crystal; space group; system; method; remark; result
C4H11NO2; P21/c, #14; at 1.5 GPa; rVV10; -; lowest zone-center optical phonon frequency (negative if imaginary) 70.48 cm⁻¹
Al5IrFe4; P4/mmm, #123; -; r²SCAN; -; "DOS near E_F (about ±0.2 eV) 0.805 states/eV per atom; spin polarization P close to the Fermi level -77.83 %; largest local magnetic moment (spin contribution) 1.055 μB"
InScS2; P63/mmc, #194; -; r²SCAN+rVV10+SOC; -; electron band mass 0.42 m_e
Be4CsAs3; P4/mmm, #123; -; MACE-MPA-0 (machine-learned potential); -; lowest zone-center optical phonon frequency (negative if imaginary) 45.62 cm⁻¹
KAgCl3; R-3c; +0.8% biaxial strain in the (0001) plane; PBEsol; -; volume 25 A^3/atom
Nb2MoAu2; I4/mmm; -; r²SCAN; -; E_f -0.2 eV/atom
Sc2S3; Fddd, #70; -; r²SCAN; doubtful; electron band mass 0.48 m_e
C2N2S; Pbca, #61; -; HSE06+D3(BJ); -; electron band mass 1.54 m_e
PbGe9; I-4m2, #119; (100) in-plane biaxial strain of +1%; GFN1-xTB (tight binding); -; "DOS near E_F (about ±0.2 eV) 0.089 states/eV per atom; total energy per atom referenced to zero strain 1.695 meV atom⁻¹; mean in-plane stress (negative in compression) 1.014 GPa"
Au6PtCoMn; Cm, #8; -; HSE06; doubtful: it includes the strain energy of another functional's geometry; E_f -0.2 eV/atom
AlAuSc2; P4/mmm, #123; -; PBEsol; without LO-TO splitting; ω_max(Γ) 263 cm⁻¹
Ag2V; Cmcm, #63; -; PBEsol+DMFT; -; "largest long-lived d-shell local moment in the paramagnetic state 2.884 μB; instantaneous d-shell moment (maximum over sites) 3.204 μB"
CdBH5; C2/c, #15; (001) in-plane biaxial strain of -0.5%; r²SCAN; -; m_h* (harmonic average over directions) 0.924 m_e
Ti2NbSn; Cmcm; -; MACE-MPA-0 (machine-learned potential); -; lowest zone-center optical phonon frequency (negative if imaginary) 84.13 cm⁻¹
NiZr2S4; Cm, #8; -4.5% axial strain in the [010] direction; GFN1-xTB (tight binding); doubtful: it relaxed to a cell whose proportions differ from the given one's by over 8%; "total energy per atom referenced to zero strain 7.467 meV atom⁻¹; axial stress under uniaxial loading (tensile positive) -2.507 GPa"
NiCo2TiSi5; P3m1, #156; +0.8% axial strain in the [11-20] direction; PBEsol; -; "DOS near E_F (about ±0.2 eV) 0.419 states/eV per atom; total energy per atom referenced to zero strain 0.534 meV atom⁻¹; axial stress under uniaxial loading (tensile positive) 1.613 GPa"
GaCo4Mn3; P4/mmm, #123; -; MACE-MPA-0 (machine-learned potential); -; lowest zone-center optical phonon frequency (negative if imaginary) 134.5 cm⁻¹
GaTlSSe; P3m1, #156; +2.25% axial strain in the [1-100] direction; B1WC; -; calculated smallest valence-to-conduction band gap at the same k-point 0.890 eV
InSbCl6; C2/m, #12; -; HSE06; doubtful: it includes the strain energy of another functional's geometry; E_f -0.9 eV/atom
SrRh2SiGe; P4/nmm; -; PET-MAD-S 1.6 (machine-learned potential); -; volume 18 A^3/atom
Fe2CrScC; P4/mmm, #123; -; PBEsol+SOC; -; magnetization M 0.5 μB/atom
Hf2ZrN; P4/nmm, #129; -; PET-OMat-S (machine-learned potential); -; bulk modulus B 127 GPa
SnGeBi4Te8; Cm; +3% uniaxial strain along [010]; vdW-DF-C09; -; "total energy per atom referenced to zero strain 3.884 meV atom⁻¹; axial stress under uniaxial loading (tensile positive) 1.295 GPa"
Zn2Ir2La; I4/mmm, #139; +3.6% shear, axes [100] and [001]; HSE06; -; "DOS near E_F (about ±0.2 eV) 0.313 states/eV per atom; total energy per atom referenced to zero strain 1.694 meV atom⁻¹; shear stress τ 0.771 GPa"